{"compound": "Lu3InS6", "space_group": "R3", "method": "DFT-r2SCAN", "effective mass of electrons [mₑ]": 0.78}